Simulation summary

ordered HfS<sub>1.5</sub>Se<sub>0.5</sub> [Pm] was studied in rVV10, where its cell volume per atom equals 23.5 A^3/atom.